Computed values

1. monoclinic ZrO2, nearest-neighbor Ca_{Zr}–Ta_{Zr} pair, spin-1/2 center with charge 0 and roughly C1 symmetry: PBEsol on HSE06 geometries (remark: this charge is never the stable one) total spin population on the Ca atoms 0.00 electrons, total spin population on the O atoms 1.04 electrons, total spin population on the Ta atoms 0.00 electrons, total spin population on the Zr atoms -0.04 electrons
2. beta-Ga2O3, nearest-neighbor Ca_{Ga}–Zn_{Ga} pair, -1 charge state, spin-1/2, at Ga sites with 4 and 6 O neighbors at average distances of 1.84 and 2.00 Å respectively, near-C1 symmetry: r²SCAN on HSE06 geometries total spin population on the Ca atoms 0.00 electrons, total spin population on the Ga atoms -0.01 electrons, total spin population on the O atoms 1.00 electrons, total spin population on the Zn atoms 0.02 electrons
3. bixbyite Y2O3, nearest-neighbor Ca_{Y}–F_{O} pair, net charge -1, electron spin 1/2, host Y site with 6 bonds to O averaging 2.28 Å, symmetry close to C1: DD-PBE0 on HSE06 geometries total spin population on the Ca atoms 0.00 electrons, total spin population on the F atoms 0.09 electrons, total spin population on the O atoms 0.34 electrons, total spin population on the Y atoms 0.56 electrons
4. GaN, nearest-neighbor Ca_{Ga}–H_{i} pair, spin-1/2 center with charge +1 and roughly C1 symmetry: PBEsol on HSE06 geometries total spin population on the Ca atoms 0.03 electrons, total spin population on the Ga atoms 0.00 electrons, total spin population on the H atoms 0.00 electrons, total spin population on the N atoms 0.97 electrons
5. monoclinic HfO2, nearest-neighbor Ca_{Hf}–Cu_{i} pair, spin-1/2 center with charge +2 and roughly C1 symmetry: r²SCAN on HSE06 geometries total spin population on the Ca atoms 0.01 electrons, total spin population on the Cu atoms 0.00 electrons, total spin population on the Hf atoms -0.04 electrons, total spin population on the O atoms 1.03 electrons